Relaxed structures from a DFT study of C on Al's site at the intrinsic stacking fault on (111) in AlN (F-43m)

They can include metastable forms, forms that only their symmetry keeps from distorting, and reference structures, such as a clean host or a free molecule. Many lattices were held, and may come from another functional. Learned potentials proposed many of the starting structures, and made any amorphous part.

A periodic cell with the fault and a point defect at one site (131 Al, 1 C and 132 N atoms, charge +1), relaxed in r2SCAN:
264
Lattice="9.2651 -5.3492 0 0 10.6984 0 0 0 27.6933" pbc="T T T"
Al 9.263 -5.349 0.022
Al 4.632 -2.673 0.019
Al 7.721 -2.674 0.019
Al 3.088 0.001 0.022
Al 6.177 0 0.022
Al 1.544 2.675 0.022
Al 4.632 2.675 0.022
Al 7.72 2.675 0.019
Al 0 5.349 0.02
Al 6.176 5.349 0.019
Al 3.088 5.351 0.022
Al 1.544 8.025 0.019
N 4.631 -2.673 1.921
N 7.721 -2.675 1.921
N 3.087 0 1.925
N 6.178 -0.001 1.926
N 1.543 2.675 1.925
N 4.632 2.675 1.925
N 7.719 2.674 1.921
N 0 5.349 1.921
N 6.175 5.349 1.921
N 9.261 5.348 1.926
N 3.087 5.352 1.927
N 1.543 8.025 1.921
Al 6.176 -3.566 2.538
Al 9.263 -3.566 2.544
Al 4.632 -0.892 2.544
Al 7.724 -0.894 2.545
Al 3.087 1.783 2.544
Al 6.177 1.783 2.544
Al 9.264 1.783 2.538
Al 1.543 4.459 2.544
Al 4.632 4.459 2.544
Al 7.715 4.455 2.545
Al 3.087 7.138 2.545
Al 1.542 9.806 2.544
N 9.261 -3.569 4.45
N 4.634 -0.892 4.45
N 6.177 1.78 4.45
N 9.263 1.783 4.439
N 1.544 4.461 4.45
N 6.175 7.132 4.439
N 1.539 9.806 4.45
N 7.732 -0.899 4.453
N 3.087 1.783 4.451
N 4.629 4.461 4.45
N 7.707 4.45 4.453
N 3.087 7.146 4.453
Al 3.087 -1.768 5.076
Al 6.182 -1.787 5.06
Al 1.54 0.889 5.061
Al 4.634 0.889 5.061
Al 7.726 0.887 5.06
Al 0.012 3.558 5.076
Al 3.087 3.569 5.061
Al 6.162 3.558 5.076
Al 9.256 3.562 5.06
Al 1.543 6.248 5.06
Al 4.631 6.248 5.06
Al 7.713 6.236 5.06
N 6.191 -1.789 6.962
N 3.087 -1.738 7.003
N 1.536 0.887 6.967
N 4.637 0.887 6.967
N 7.732 0.879 6.962
N 0.038 3.542 7.003
N 6.135 3.542 7.003
N 3.086 3.573 6.967
N 9.247 3.56 6.962
N 7.706 6.228 6.962
N 1.546 6.257 6.962
N 4.627 6.257 6.962
Al 4.636 -2.656 7.582
Al 7.734 -2.689 7.582
Al 6.189 -0.009 7.574
Al 3.087 0.057 7.603
Al 1.593 2.644 7.603
Al 4.58 2.645 7.603
Al 7.705 2.66 7.582
Al 0.018 5.343 7.582
Al 6.156 5.343 7.582
Al 9.249 5.34 7.574
Al 3.087 5.364 7.574
Al 1.538 8.042 7.582
N 7.768 -2.694 9.479
N 4.623 -2.626 9.479
N 6.187 -0.008 9.47
N 7.672 2.655 9.479
N 0.038 5.316 9.479
N 6.136 5.316 9.479
N 9.253 5.341 9.471
N 3.087 5.361 9.471
N 1.551 8.073 9.479
N 3.087 0.286 9.576
N 1.792 2.53 9.576
N 4.382 2.529 9.576
Al 7.738 -0.903 10.102
Al 1.539 -0.836 10.119
Al 4.636 -0.836 10.119
Al 0.046 1.75 10.119
Al 6.129 1.749 10.119
C 3.088 1.782 10.105
Al 9.264 1.782 10.1
Al 1.595 4.432 10.119
Al 4.58 4.432 10.119
Al 7.702 4.446 10.102
Al 6.176 7.131 10.1
Al 3.087 7.152 10.102
N 3.088 1.781 11.679
N 1.549 -0.893 11.988
N 4.628 -0.892 11.988
N 7.718 -0.892 11.986
N 0.002 1.786 11.988
N 6.174 1.786 11.987
N 1.542 4.452 11.988
N 4.635 4.452 11.988
N 7.724 4.458 11.986
N 0 7.131 11.985
N 3.088 7.128 11.986
N 6.177 7.131 11.985
Al 6.178 -1.785 12.621
Al 9.259 -1.781 12.623
Al 1.547 0.892 12.56
Al 4.63 0.892 12.56
Al 7.722 0.89 12.621
Al 3.089 3.561 12.56
Al 6.183 3.568 12.623
Al 1.544 6.24 12.621
Al 4.633 6.24 12.621
Al 7.72 6.239 12.621
Al 0 8.913 12.621
Al 3.089 8.907 12.623
N 1.567 0.903 14.443
N 4.612 0.903 14.443
N 3.09 3.54 14.443
N 7.725 -4.458 14.495
N 6.175 -1.782 14.495
N 9.264 -1.783 14.493
N 7.719 0.892 14.495
N 6.18 3.567 14.493
N 1.546 6.236 14.495
N 4.633 6.236 14.495
N 0.004 8.917 14.495
N 3.09 8.912 14.493
Al 6.178 -3.567 15.124
Al 1.55 -0.886 15.108
Al 4.63 -0.886 15.108
Al 7.721 -0.892 15.124
Al 0.009 1.783 15.108
Al 3.09 1.782 15.121
Al 6.171 1.783 15.108
Al 1.549 4.45 15.108
Al 4.631 4.45 15.108
Al 7.724 4.458 15.125
Al 0.001 7.131 15.124
Al 3.09 7.13 15.124
N 6.179 -3.566 17
N 1.546 -0.885 16.988
N 4.634 -0.885 16.988
N 7.724 -0.893 17
N 0.008 1.779 16.988
N 3.09 1.783 16.993
N 6.173 1.779 16.988
N 1.552 4.454 16.988
N 4.629 4.454 16.988
N 7.721 4.456 17
N 0.002 7.132 17.001
N 3.09 7.134 17
Al 7.725 -4.458 17.623
Al 3.09 -1.78 17.62
Al 6.177 -1.782 17.623
Al 1.547 0.892 17.627
Al 4.634 0.891 17.627
Al 7.721 0.891 17.623
Al 0.005 3.564 17.62
Al 3.09 3.565 17.627
Al 6.175 3.564 17.62
Al 1.547 6.239 17.623
Al 4.634 6.239 17.623
Al 0.003 8.917 17.623
N 7.725 -4.457 19.512
N 3.09 -1.782 19.51
N 6.177 -1.782 19.513
N 1.547 0.892 19.514
N 4.634 0.892 19.514
N 7.721 0.892 19.512
N 0.003 3.566 19.51
N 3.09 3.565 19.514
N 6.178 3.565 19.511
N 1.546 6.239 19.513
N 4.634 6.239 19.512
N 0.004 8.916 19.513
Al 4.634 -2.675 20.145
Al 7.722 -2.674 20.146
Al 0.002 0 20.148
Al 3.09 0 20.148
Al 6.178 0 20.148
Al 1.546 2.675 20.148
Al 4.635 2.675 20.148
Al 7.723 2.675 20.145
Al 0.001 5.349 20.145
Al 3.09 5.349 20.148
Al 6.179 5.349 20.145
Al 1.547 8.023 20.146
N 4.634 -2.674 22.038
N 7.723 -2.674 22.038
N 0.002 0.001 22.04
N 3.09 0.001 22.04
N 6.178 0.001 22.04
N 1.546 2.675 22.04
N 4.634 2.675 22.04
N 7.722 2.675 22.038
N 0.001 5.349 22.038
N 3.09 5.35 22.04
N 6.179 5.349 22.038
N 1.546 8.024 22.038
Al 6.178 -3.566 22.669
Al 1.546 -0.891 22.67
Al 4.634 -0.891 22.67
Al 7.722 -0.891 22.67
Al 0.001 1.784 22.67
Al 3.09 1.784 22.672
Al 6.178 1.784 22.67
Al 1.545 4.458 22.67
Al 4.634 4.458 22.67
Al 7.722 4.458 22.67
Al 0.001 7.133 22.669
Al 3.09 7.133 22.67
N 6.177 -3.565 24.565
N 1.545 -0.891 24.566
N 4.633 -0.891 24.566
N 7.722 -0.891 24.565
N 0.001 1.784 24.566
N 3.089 1.784 24.568
N 6.178 1.784 24.566
N 1.545 4.458 24.566
N 4.633 4.458 24.566
N 7.721 4.458 24.565
N 0.001 7.133 24.565
N 3.089 7.133 24.565
Al 7.721 -4.457 25.192
Al 3.089 -1.782 25.192
Al 6.177 -1.782 25.192
Al 1.544 0.892 25.194
Al 4.633 0.892 25.194
Al 7.722 0.892 25.192
Al 0.001 3.567 25.192
Al 3.089 3.567 25.194
Al 6.177 3.567 25.192
Al 1.545 6.242 25.192
Al 4.633 6.242 25.192
Al 0 8.916 25.192
N 7.72 -4.457 27.091
N 3.088 -1.781 27.09
N 6.177 -1.782 27.091
N 1.543 0.892 27.093
N 4.633 0.892 27.093
N 7.721 0.892 27.091
N 0 3.567 27.09
N 3.088 3.568 27.093
N 6.176 3.567 27.09
N 1.544 6.242 27.091
N 4.632 6.242 27.091
N -0.001 8.916 27.091

A periodic cell with the fault and a point defect at one site (131 Al, 1 C and 132 N atoms, charge +1), relaxed in r2SCAN:
264
Lattice="9.2651 -5.3492 0 0 10.6984 0 0 0 27.6933" pbc="T T T"
Al 4.636 -2.655 0.02
Al 7.734 -2.687 0.02
Al 6.19 -0.007 0.012
Al 3.087 0.059 0.041
Al 1.594 2.646 0.041
Al 4.581 2.646 0.041
Al 7.706 2.662 0.02
Al 0.018 5.344 0.02
Al 6.157 5.344 0.02
Al 9.25 5.342 0.012
Al 3.087 5.366 0.012
Al 1.538 8.044 0.02
N 7.768 -2.692 1.917
N 4.624 -2.624 1.917
N 6.187 -0.006 1.909
N 7.673 2.657 1.917
N 0.039 5.317 1.917
N 6.138 5.317 1.917
N 9.254 5.343 1.909
N 3.088 5.362 1.909
N 1.552 8.074 1.917
N 3.088 0.289 2.014
N 1.793 2.531 2.014
N 4.383 2.531 2.014
Al 6.176 -3.566 2.538
Al 7.738 -0.901 2.542
C 3.088 1.783 2.542
Al 7.703 4.448 2.541
Al 0 7.133 2.538
Al 3.088 7.153 2.541
Al 1.54 -0.835 2.557
Al 4.637 -0.835 2.557
Al 0.046 1.752 2.557
Al 6.13 1.752 2.557
Al 1.595 4.434 2.557
Al 4.582 4.434 2.557
N 3.089 1.783 4.12
N 6.177 -3.566 4.422
N 1.551 -0.892 4.425
N 4.627 -0.892 4.426
N 7.718 -0.889 4.427
N 0.004 1.789 4.426
N 6.174 1.789 4.426
N 1.542 4.452 4.426
N 4.637 4.452 4.425
N 7.725 4.46 4.427
N 0.001 7.132 4.422
N 3.089 7.128 4.427
Al 1.547 0.892 4.996
Al 4.631 0.893 4.996
Al 3.089 3.564 4.996
Al 7.721 -4.456 5.059
Al 6.176 -1.785 5.059
Al 9.259 -1.779 5.064
Al 7.722 0.893 5.059
Al 6.185 3.57 5.064
Al 1.543 6.24 5.059
Al 4.635 6.24 5.059
Al 0.002 8.914 5.059
Al 3.089 8.907 5.064
N 7.727 -4.454 6.942
N 6.172 -1.782 6.942
N 9.262 -1.781 6.944
N 1.568 0.903 6.887
N 4.612 0.903 6.887
N 7.718 0.896 6.942
N 3.09 3.54 6.887
N 6.183 3.568 6.944
N 1.544 6.234 6.942
N 4.636 6.234 6.942
N 0.008 8.916 6.942
N 3.09 8.909 6.944
Al 7.718 -2.671 7.581
Al 0.013 0.006 7.56
Al 3.09 -0.002 7.56
Al 6.167 0.006 7.56
Al 9.261 0.001 7.581
Al 1.545 2.674 7.56
Al 4.635 2.674 7.56
Al 7.727 2.678 7.581
Al 3.09 5.335 7.56
Al 6.184 5.35 7.581
Al 1.547 8.017 7.581
Al 4.633 8.017 7.581
N 0.011 0.004 9.45
N 3.09 0 9.448
N 1.548 2.672 9.448
N 4.633 2.673 9.448
N 3.091 5.337 9.45
N 7.72 -2.673 9.466
N 6.17 0.004 9.45
N 9.264 0 9.466
N 7.726 2.676 9.466
N 6.182 5.349 9.466
N 1.547 8.019 9.466
N 4.634 8.019 9.466
Al 6.179 -3.567 10.104
Al 1.549 -0.894 10.094
Al 4.632 -0.894 10.094
Al 7.716 -0.889 10.096
Al 0.003 1.785 10.094
Al 3.091 1.782 10.09
Al 6.178 1.785 10.094
Al 1.544 4.454 10.094
Al 4.637 4.454 10.094
Al 7.73 4.46 10.096
Al 0.002 7.131 10.104
Al 3.09 7.123 10.096
N 6.179 -3.568 11.992
N 1.548 -0.893 11.984
N 4.633 -0.893 11.984
N 7.719 -0.891 11.986
N 0.003 1.783 11.984
N 3.09 1.782 11.98
N 6.178 1.783 11.984
N 1.546 4.455 11.984
N 4.635 4.455 11.984
N 7.727 4.458 11.986
N 0.002 7.131 11.992
N 3.09 7.126 11.986
Al 7.724 -4.458 12.622
Al 6.177 -1.784 12.622
Al 1.547 0.891 12.619
Al 4.634 0.891 12.619
Al 7.721 0.891 12.622
Al 0 3.566 12.62
Al 3.09 3.564 12.619
Al 6.181 3.566 12.619
Al 1.546 6.237 12.622
Al 4.635 6.237 12.622
Al 0.004 8.915 12.622
Al 3.09 8.912 12.619
N 7.723 -4.458 14.505
N 3.089 -1.785 14.503
N 6.177 -1.784 14.505
N 1.546 0.891 14.503
N 4.633 0.891 14.503
N 7.721 0.891 14.505
N 0.001 3.565 14.503
N 3.089 3.564 14.503
N 6.178 3.565 14.503
N 1.545 6.239 14.505
N 4.634 6.239 14.505
N 0.002 8.915 14.505
Al 6.178 -3.567 15.125
Al 1.546 -0.892 15.125
Al 4.633 -0.892 15.125
Al 7.722 -0.892 15.125
Al 0.002 1.782 15.125
Al 3.089 1.782 15.126
Al 6.177 1.782 15.125
Al 1.545 4.456 15.125
Al 4.634 4.456 15.125
Al 7.722 4.457 15.125
Al 0.001 7.131 15.125
Al 3.089 7.131 15.125
N 6.177 -3.567 17.012
N 1.544 -0.892 17.012
N 4.633 -0.892 17.012
N 7.721 -0.892 17.012
N 0.001 1.782 17.012
N 3.088 1.782 17.013
N 6.176 1.782 17.012
N 1.545 4.457 17.012
N 4.632 4.457 17.012
N 7.721 4.457 17.012
N 0 7.131 17.012
N 3.088 7.132 17.012
Al 7.721 -4.458 17.628
Al 3.088 -1.783 17.628
Al 6.177 -1.783 17.628
Al 1.544 0.891 17.63
Al 4.633 0.891 17.63
Al 7.721 0.891 17.628
Al 0 3.565 17.628
Al 3.089 3.566 17.63
Al 6.177 3.565 17.628
Al 1.544 6.24 17.628
Al 4.633 6.24 17.628
Al 0 8.915 17.628
N 7.72 -4.458 19.527
N 3.087 -1.783 19.527
N 6.176 -1.783 19.527
N 1.543 0.891 19.53
N 4.632 0.891 19.53
N 7.72 0.891 19.527
N 0 3.566 19.527
N 3.087 3.566 19.53
N 6.175 3.566 19.527
N 9.264 3.566 19.527
N 1.544 6.241 19.527
N 4.631 6.241 19.527
Al 4.631 -2.674 20.15
Al 7.72 -2.675 20.15
Al 7.719 2.674 20.15
Al -0.001 5.349 20.15
Al 6.175 5.349 20.15
Al 1.543 8.024 20.15
Al 3.087 0 20.152
Al 6.177 -0.001 20.153
Al 1.543 2.675 20.152
Al 4.632 2.675 20.152
Al 9.263 5.348 20.153
Al 3.087 5.35 20.153
N 4.631 -2.673 22.052
N 7.72 -2.675 22.052
N 3.087 0 22.056
N 6.178 -0.001 22.057
N 1.542 2.675 22.056
N 4.631 2.675 22.056
N 7.718 2.675 22.052
N -0.001 5.349 22.052
N 6.174 5.349 22.052
N 9.261 5.348 22.057
N 3.087 5.353 22.057
N 1.543 8.025 22.052
Al 6.175 -3.566 22.668
Al 9.262 -3.566 22.675
Al 4.632 -0.892 22.675
Al 7.724 -0.894 22.676
Al 3.087 1.784 22.675
Al 6.176 1.783 22.675
Al 9.263 1.783 22.668
Al 1.542 4.459 22.675
Al 4.631 4.459 22.675
Al 7.715 4.455 22.676
Al 3.087 7.138 22.676
Al 1.542 9.806 22.675
N 6.175 -3.565 24.57
N 9.261 -3.569 24.581
N 4.635 -0.891 24.581
N 7.732 -0.898 24.584
N 3.087 1.784 24.582
N 6.177 1.781 24.581
N 9.263 1.784 24.57
N 1.544 4.462 24.581
N 4.629 4.462 24.581
N 7.707 4.451 24.584
N 3.087 7.147 24.584
N 1.539 9.807 24.581
Al 3.087 -1.767 25.208
Al 6.182 -1.786 25.191
Al 1.54 0.891 25.192
Al 4.634 0.891 25.191
Al 7.726 0.888 25.191
Al 0.012 3.559 25.208
Al 3.087 3.57 25.192
Al 6.162 3.559 25.208
Al 9.257 3.563 25.191
Al 1.543 6.249 25.191
Al 4.631 6.249 25.191
Al 7.713 6.237 25.191
N 6.192 -1.788 27.093
N 3.087 -1.737 27.135
N 1.536 0.888 27.098
N 4.638 0.888 27.098
N 7.732 0.881 27.093
N 0.038 3.544 27.135
N 6.136 3.544 27.134
N 3.087 3.575 27.098
N 9.247 3.562 27.093
N 7.707 6.23 27.093
N 1.547 6.258 27.093
N 4.628 6.258 27.093

A periodic cell with the fault and a point defect at one site (131 Al, 1 C and 132 N atoms, charge +1), relaxed in r2SCAN:
264
Lattice="9.2651 -5.3492 0 0 10.6984 0 0 0 27.6933" pbc="T T T"
Al 7.772 -2.7 0.035
C 0 -0.001 0.021
Al 3.042 -0.033 0.035
Al 6.177 -0.001 0.016
Al 1.493 2.649 0.035
Al 4.615 2.663 0.02
Al 7.717 2.73 0.035
Al 3.089 5.348 0.016
Al 6.224 5.316 0.035
Al 0 5.369 0.02
Al 4.65 8.012 0.02
Al 1.549 8.079 0.035
N 0.001 10.696 1.6
N 7.718 -2.682 1.904
N 3.086 0.004 1.904
N 6.177 -0.002 1.9
N 1.548 2.667 1.904
N 4.637 2.675 1.905
N 7.728 2.672 1.904
N 0 5.343 1.905
N 3.089 5.347 1.9
N 6.18 5.353 1.904
N 1.538 8.022 1.904
N 4.629 8.024 1.905
Al 4.633 -0.892 2.538
Al 7.719 -0.894 2.538
Al 0.001 1.779 2.475
Al 3.096 1.785 2.543
Al 6.178 1.779 2.538
Al 1.547 4.456 2.538
Al 4.632 4.458 2.538
Al 7.723 4.457 2.475
Al 0 7.122 2.543
Al 3.087 7.129 2.538
Al 6.17 7.135 2.543
Al 1.543 9.806 2.475
N 4.629 -0.889 4.421
N 7.72 -0.9 4.421
N 0.001 1.756 4.366
N 3.094 1.784 4.423
N 6.184 1.782 4.421
N 1.547 4.449 4.421
N 4.638 4.461 4.421
N 7.744 4.468 4.366
N 0.001 7.124 4.423
N 3.083 7.132 4.421
N 6.173 7.133 4.423
N 1.523 9.817 4.366
Al 1.546 0.89 5.038
Al 0.001 3.55 5.039
Al 6.189 3.571 5.039
Al 7.721 6.239 5.038
Al 0.001 8.912 5.038
Al 3.077 8.92 5.039
Al 6.172 -1.783 5.061
Al 4.638 0.894 5.061
Al 7.723 0.884 5.061
Al 3.095 3.566 5.061
Al 1.544 6.233 5.061
Al 4.629 6.243 5.061
N 7.723 -4.46 6.927
N 3.08 -1.779 6.929
N 6.174 -1.783 6.945
N 1.544 0.889 6.927
N 4.636 0.893 6.945
N 7.723 0.886 6.945
N 0.001 3.554 6.929
N 3.093 3.566 6.945
N 6.187 3.57 6.929
N 1.544 6.236 6.945
N 4.631 6.242 6.945
N 0.001 8.916 6.927
Al 4.626 -2.672 7.575
Al 7.72 -2.678 7.573
Al 0.001 -0.002 7.569
Al 3.088 0.002 7.573
Al 6.178 -0.001 7.582
Al 1.547 2.671 7.573
Al 4.64 2.677 7.575
Al 7.725 2.672 7.573
Al 0.001 5.34 7.575
Al 3.089 5.348 7.582
Al 6.179 5.351 7.573
Al 1.542 8.022 7.573
N 4.63 -2.672 9.466
N 7.722 -2.676 9.463
N 0.001 0 9.46
N 3.088 0.001 9.463
N 6.178 0 9.471
N 1.546 2.673 9.463
N 4.638 2.677 9.465
N 7.724 2.675 9.463
N 0.001 5.344 9.466
N 3.09 5.349 9.471
N 6.179 5.35 9.463
N 1.544 8.024 9.463
Al 6.176 -3.565 10.098
Al 1.544 -0.891 10.098
Al 4.632 -0.89 10.101
Al 7.722 -0.894 10.101
Al 0.001 1.782 10.098
Al 3.092 1.784 10.098
Al 6.18 1.783 10.101
Al 1.546 4.455 10.101
Al 4.635 4.459 10.101
Al 7.723 4.458 10.098
Al 0.001 7.13 10.098
Al 3.087 7.133 10.101
N 6.177 -3.564 11.992
N 1.545 -0.89 11.991
N 4.633 -0.89 11.994
N 7.722 -0.892 11.994
N 0.001 1.784 11.991
N 3.09 1.785 11.992
N 6.179 1.785 11.994
N 1.545 4.458 11.994
N 4.635 4.46 11.994
N 7.723 4.459 11.991
N 0.001 7.133 11.992
N 3.089 7.134 11.994
Al 7.722 -4.456 12.623
Al 3.088 -1.781 12.624
Al 6.177 -1.782 12.624
Al 1.546 0.893 12.623
Al 4.634 0.894 12.624
Al 7.722 0.892 12.624
Al 0.001 3.566 12.624
Al 3.09 3.568 12.624
Al 6.179 3.568 12.624
Al 1.545 6.241 12.624
Al 4.633 6.243 12.624
Al 0.001 8.916 12.623
N 7.722 -4.456 14.509
N 3.089 -1.78 14.51
N 6.178 -1.781 14.51
N 1.545 0.894 14.509
N 4.634 0.894 14.51
N 7.722 0.894 14.51
N 0.001 3.568 14.51
N 3.09 3.568 14.51
N 6.178 3.569 14.51
N 1.545 6.243 14.51
N 4.634 6.243 14.51
N 0.001 8.918 14.509
Al 6.178 -3.564 15.127
Al 1.545 -0.889 15.128
Al 4.633 -0.889 15.127
Al 7.722 -0.889 15.127
Al 0.001 1.785 15.128
Al 3.089 1.785 15.127
Al 6.178 1.786 15.127
Al 1.545 4.46 15.127
Al 4.634 4.46 15.127
Al 7.722 4.46 15.128
Al 0.001 7.135 15.127
Al 3.089 7.135 15.127
N 6.178 -3.564 17.016
N 1.545 -0.89 17.018
N 4.633 -0.89 17.016
N 7.722 -0.889 17.016
N 0 1.786 17.018
N 3.088 1.785 17.015
N 6.177 1.785 17.016
N 1.544 4.46 17.016
N 4.633 4.459 17.016
N 7.721 4.46 17.018
N 0 7.135 17.016
N 3.089 7.135 17.016
Al 7.721 -4.456 17.631
Al 3.09 -1.781 17.631
Al 6.177 -1.781 17.628
Al 1.545 0.894 17.63
Al 4.632 0.894 17.628
Al 7.721 0.894 17.628
Al 0 3.569 17.631
Al 3.088 3.568 17.628
Al 6.176 3.568 17.631
Al 1.544 6.243 17.628
Al 4.633 6.243 17.628
Al 0 8.917 17.63
N 7.721 -4.456 19.534
N 3.091 -1.783 19.536
N 6.178 -1.782 19.53
N 1.544 0.893 19.534
N 4.631 0.893 19.53
N 7.721 0.894 19.53
N 0 3.571 19.536
N 3.087 3.567 19.53
N 6.174 3.566 19.536
N 1.544 6.244 19.53
N 4.634 6.242 19.53
N 0 8.917 19.534
Al 6.177 0.002 20.147
Al 3.088 5.351 20.147
Al 4.637 -2.676 20.154
Al 7.721 -2.672 20.153
Al 0 0.002 20.153
Al 3.089 0.001 20.153
Al 1.545 2.678 20.153
Al 4.628 2.674 20.154
Al 7.72 2.675 20.153
Al 0 5.356 20.154
Al 6.176 5.35 20.153
Al 1.545 8.025 20.153
N 6.177 0.001 22.048
N 3.088 5.35 22.048
N 4.645 -2.681 22.063
N 7.722 -2.67 22.06
N 0 0.001 22.06
N 3.09 -0.002 22.059
N 1.542 2.679 22.059
N 4.62 2.668 22.063
N 7.717 2.675 22.06
N 6.174 5.347 22.059
N 0 5.364 22.063
N 1.548 8.024 22.06
Al 6.19 -3.573 22.687
Al 1.547 -0.892 22.671
Al 4.639 -0.895 22.67
Al 7.721 -0.883 22.671
Al 0 1.787 22.671
Al 3.075 1.776 22.687
Al 6.169 1.78 22.67
Al 1.544 4.467 22.67
Al 4.625 4.454 22.67
Al 7.718 4.457 22.671
Al 0 7.149 22.687
Al 3.095 7.129 22.67
N 6.216 -3.589 24.614
N 1.551 -0.896 24.578
N 4.645 -0.903 24.573
N 7.724 -0.875 24.573
N 0 1.791 24.578
N 3.048 1.76 24.614
N 6.16 1.778 24.573
N 4.62 4.446 24.573
N 1.54 4.474 24.573
N 7.714 4.453 24.578
N 3.105 7.127 24.573
N 0 7.178 24.614
Al 7.772 -4.487 25.213
Al 3.102 -1.792 25.185
Al 6.195 -1.789 25.193
Al 1.493 0.862 25.213
Al 4.618 0.878 25.193
Al 7.716 0.91 25.193
Al 0 3.582 25.186
Al 3.069 3.56 25.193
Al 6.163 3.558 25.186
Al 4.647 6.227 25.193
Al 1.549 6.26 25.193
Al 0 8.974 25.213
N 3.1 -1.79 27.082
N 6.216 -1.817 27.09
N 4.585 0.873 27.09
N 7.729 0.94 27.09
N 3.049 3.532 27.09
N 0 3.578 27.082
N 6.166 3.559 27.082
N 4.68 6.222 27.09
N 1.536 6.289 27.09
N 7.971 -4.603 27.186
N 1.295 0.746 27.186
N 0 9.202 27.187
